According to HSE06 hybrid DFT, F on O's site next to Y on Zr's site in monoclinic ZrO2 (space group P21/c) (charge +1, spin 1/2, on the O site with 3 Zr at a mean 2.09 Å, about C1 symmetry, nucleus: Zr with 7 O at 2.07 to 2.19 Å, 2.16 Å from the atom with the most spin) has a ⁹¹Zr quadrupole coupling constant CQ of -21.3 MHz, an electric field gradient asymmetry parameter of 0.71, a net unpaired spin inside the atomic Voronoi polyhedron of -0.018 electrons, a s-orbital spin population in the atom's PAW sphere of -0.003 electrons, an atomic p spin population ρp (PAW sphere) of -0.001 electrons and a d-projected spin magnetization within the atom's PAW sphere of -0.014 electrons.